Computed values

| Crystal | System | Theory | dTS(Ru-O), breaking bond [angstrom] | Imaginary frequency of the transition state (magnitude, rigid slab) [1/cm] | q_Bader(ads) at the TS [e] | Change in forward activation energy on including zero-point energy [eV] |
|---|---|---|---|---|---|---|
| ligand dissociation step Ru(acac)(CO)2(ad) → acac(ad) + Ru(CO)2(ad) on the (0001) facet of Ru | acac: acetylacetonate | rev-vdW-DF2 | 2.59 | 132 | -1.02 | -0.09 |